r2SCAN on r2SCAN+rVV10 geometries predicts that an O atom (in C3H9GeO3; bonded to C and Ge) of reacted Ge(OMe)4 (split into C3H9GeO3 (on Cu) and CH3O (on Cu)) on bare Cu(111) (coverage 1.14 per nm²) (remark: other products may be lower) has a net Bader charge of the oxygen atom in the ground state of -1.18 e, a Bader charge on core-ionised O, counting the hole's positive charge of -0.71 e and a screening electrons gained by the adsorbate with the core hole (Bader count, which overstates charge transfer) of 0.62. r2SCAN on r2SCAN+rVV10 geometries predicts that a surface O atom (bonded to Al, and to W of the adsorbate; level with the adsorbate-free surface's top heavy atom) beside intact adsorbed WF6 on amorphous Al2O3 with 7.2 F per nm² (coverage 0.90 per nm²) (remark: one small patch, and a learned potential made the glass; the surface is metastable, as it has a lower form; a bond of the surface opens) has a net Bader charge of the oxygen atom in the ground state of -1.15 e. r2SCAN on r2SCAN+rVV10 geometries gives an O atom (bonded to C; O-C 1.15 Å; one of 2 alike) of intact adsorbed Co(CO)3(NO) on bare NiAl (110) substrate (coverage 1.08 × 10¹⁴ cm⁻²) a net Bader charge of the oxygen atom in the ground state of -1.13 e, a Bader charge on core-ionised O, counting the hole's positive charge of -0.73 e, a screening electrons gained by the adsorbate with the core hole (Bader count, which overstates charge transfer) of 0.86 and a spread of the O 1s initial-state shifts across like atoms (highest minus lowest) of 0.12 eV. r2SCAN meta-GGA gives Y incorporated on the Mg sublattice in magnesium monoxide (charge +1, atom: O with 5 Mg at 2.05 to 2.16 Å and 1 Y at 2.19 Å, 2.2 Å from the defect) a net Bader charge on O in the ground state of -1.61 e and a defect-induced change in the Bader charge on oxygen of 0.06 e. r2SCAN on r2SCAN+rVV10 geometries predicts that an O atom (in CH3O2; bonded to C, and to Si of the surface) of reacted HCOOH (turned into CH3O2 (with H from the slab, on Si)) on Si(100)-(2×1), with one H on each dimer atom (coverage 0.85 per nm²) (remark: other products may be lower) has a net Bader charge of the oxygen atom in the ground state of -1.40 e, a Bader charge on core-ionised O, counting the hole's positive charge of -0.81 e and a screening electrons gained by the adsorbate with the core hole (Bader count, which overstates charge transfer) of 0.22. r2SCAN on r2SCAN+rVV10 geometries gives a surface O atom (bonded to 3 Zr; 0.4 Å below the surface's top heavy atom; one of 6 alike) of clean monoclinic ZrO2(-111) surface a net Bader charge of the oxygen atom in the ground state of -1.32 e and a Bader charge on core-ionised O, counting the hole's positive charge of -0.81 e. r2SCAN meta-GGA predicts that Al on Ga's site next to a vacancy of O in InGaZnO4 [P2/m] (Ga and Zn ordered in rows, charge 0, on the O site with 2 Ga at 1.88 to 2.15 Å and 2 Zn at 1.97 Å, atom: O with 1 Al at 1.76 Å, 2 Zn at 2.00 to 2.01 Å and 1 Ga at 2.23 Å, 1.8 Å from the defect) (remark: the vacancy's electrons may be shared out unevenly) has a net Bader charge on O in the ground state of -1.46 e and a defect-induced change in the Bader charge on oxygen of -0.16 e. r2SCAN on r2SCAN+rVV10 geometries predicts that a surface O atom (bonded to H and 3 La, and to Hf of the adsorbate; donating an H bond to N; 0.1 Å below the adsorbate-free surface's top heavy atom) beside the adsorbed product of the step O-H* + Hf(NMe2)4 → O-Hf(NMe2)3* + HNMe2 on hydroxylated hexagonal La2O3(0001) (10.0 OH/nm²) (coverage 0.83 × 10¹⁴ cm⁻²) (remark: one of several forms of this termination; the surface is metastable, as it has a lower form; the product may have lower forms; a little less sure, as it converged slowly) has a Bader charge on core-ionised O, counting the hole's positive charge of -0.87 e. r2SCAN meta-GGA predicts that Zr incorporated on the Si sublattice in low quartz (silicon(IV) oxide) (in the q = 0 charge state) has a mean Bader charge on 4 O atoms at 1.9 Å from the defect centre of -1.45 e, a q_Bader(Si) for one atom 3.2 Å from the defect center of 3.22 e, a mean Bader charge on 3 Si atoms at 3.3 Å from the defect centre of 3.22 e, a q_Bader(O) for one atom 3.4 Å from the defect center of -1.62 e, a mean Bader charge on 2 O atoms at 3.5 Å from the defect centre of -1.62 e and a mean Bader charge on 3 O atoms at 3.6 Å from the defect centre of -1.62 e. r2SCAN on r2SCAN+rVV10 geometries gives an O atom (bonded to 2 H, and to Al of the surface) of intact adsorbed H2O on bare Al(111) (coverage 0.91 per nm²) a net Bader charge of the oxygen atom in the ground state of -1.38 e, a Bader charge on core-ionised O, counting the hole's positive charge of -1.12 e and a screening electrons gained by the adsorbate with the core hole (Bader count, which overstates charge transfer) of 0.69. r2SCAN meta-GGA predicts that a defect pair of a H interstitial and In incorporated on the Hf sublattice in m-hafnium(IV) oxide (charge 0, atom: O with 2 Hf at 2.01 to 2.03 Å and 1 In at 2.23 Å, 2.2 Å from the defect) has a net Bader charge on O in the ground state of -1.29 e and a defect-induced change in the Bader charge on oxygen of 0.00 e. r2SCAN on r2SCAN+rVV10 geometries gives a surface O atom (bonded to Ti, and to Mo of the adsorbate; 0.3 Å above the adsorbate-free surface's top heavy atom) beside the adsorbed product of the step O-H* + MoO2Cl2 → O-MoO2Cl* + HCl on hydroxyl-covered anatase TiO2(001) with a terminal OH density of 4.7 × 10¹⁴ cm⁻² (coverage 0.78 × 10¹⁴ cm⁻²) (remark: the real surface's full reconstruction is left out; the product may have lower forms) a net Bader charge of the oxygen atom in the ground state of -1.00 e and a Bader charge on core-ionised O, counting the hole's positive charge of -0.66 e. r2SCAN meta-GGA predicts that a vacancy of Sn next to interstitial H in alpha-SnO [P4/nmm] (charge -1) has a q_Bader(O) for one atom 1.5 Å from the defect center of -1.35 e, a q_Bader(O) for one atom 2.3 Å from the defect center of -1.29 e, a q_Bader(O) for one atom 2.4 Å from the defect center of -1.30 e, a q_Bader(O) for one atom 2.7 Å from the defect center of -1.29 e, a mean Bader charge on 2 Sn atoms at 3.1 Å from the defect centre of 1.32 e and a q_Bader(Sn) for one atom 3.4 Å from the defect center of 1.31 e. r2SCAN meta-GGA gives Ga on Hf's site next to a vacancy of O in HfZrO4 [Pc] (polar orthorhombic phase, Hf and Zr in alternate (001) planes, charge +1, on the O site with 2 Hf at 2.04 to 2.14 Å and 1 Zr at 2.17 Å) a q_Bader(O) for one atom 3.1 Å from the defect center of -1.31 e, a q_Bader(Hf) for one atom 3.1 Å from the defect center of 2.61 e, a q_Bader(O) for one atom 3.2 Å from the defect center of -1.37 e, a mean Bader charge on 2 O atoms at 3.4 Å from the defect centre of -1.34 e, a q_Bader(O) for one atom 3.5 Å from the defect center of -1.36 e and a mean Bader charge on 2 Zr atoms at 3.7 Å from the defect centre of 2.69 e. r2SCAN meta-GGA predicts that an O atom (bonded to 1 Hf at 2.03 Å and 3 Ti at 2.12 to 2.15 Å; 3.1 Å from the defect's centre; 1.2 Å outside the electrode's outer plane that the polarization points towards) at Al on Hf's site (3.1 Å into the orthorhombic Hf0.5Zr0.5O2 from the electrode's outer plane that the polarization points towards) in a stack of TiN(111)/o-Hf0.5Zr0.5O2/TiN(111) capacitor with 5.6 excess O atoms/nm² (remark: one small model of the interface; the oxide has a head-to-head domain wall) has a ground-state net Bader charge on the oxygen atom of -1.39 e. r2SCAN on r2SCAN+rVV10 geometries gives an O atom (in OH; bonded to H, and to 3 W of the surface; one of 2 alike) of reacted H2O2 (split into 2 × OH (on W)) on bare W(110) (coverage 0.88 per nm²) (remark: other products may be lower) a net Bader charge of the oxygen atom in the ground state of -1.34 e, a Bader charge on core-ionised O, counting the hole's positive charge of -0.93 e and a screening electrons gained by the adsorbate with the core hole (Bader count, which overstates charge transfer) of 0.48.